Calculated properties

formula  system  functional  remark  result
H/Si(111) at a coverage of one H on each first-layer Si  reaction Si-H* + BCl3 → Si-BCl2* + HCl (ligand exchange on a hydrogen-ended surface), simulation box cross-sectional area: 1.15 nm2  HSE06-D3(BJ)//r²SCAN+rVV10 with a CCSD(T) cluster correction  not checked against measurements  adsorption energy before reaction (negative if bound) -0.31 eV; reaction energy (from the separated reactants to the separated products) 0.52 eV; reaction energy (from the separated reactants to the adsorbed products, before desorption) 0.35 eV; desorption energy of the gaseous product 0.17 eV
α-cristobalite SiO2(101) with 4.9 single silanols per nm²  reaction O-SiHCl2* + H → O-SiCl2* + H2 (hydrogen abstraction by a radical; following O-H* + SiHCl3 → O-SiHCl2* + HCl; the grafted Si is bonded to one O of the surface), 1.63 nm² cell  HSE06-D3(BJ)//r²SCAN+rVV10 with a CCSD(T) cluster correction  not checked against measurements; no other adsorption site was searched  adsorption energy before reaction (negative if bound) 0.00 eV